compound; symmetry; method; vibrational Helmholtz energy A_vib at 50 K [meV/atom]; vibrational Helmholtz energy A_vib at 100 K [meV/atom]; vibrational Helmholtz energy A_vib at 200 K [meV/atom]; vibrational Helmholtz energy A_vib at 298 K [meV/atom]; vibrational Helmholtz energy A_vib at 600 K [meV/atom]; vibrational Helmholtz energy A_vib at 1000 K [meV/atom]
SnO(SeO3); Ima2; r2SCAN; 68; 66; 55; 37; -55; -231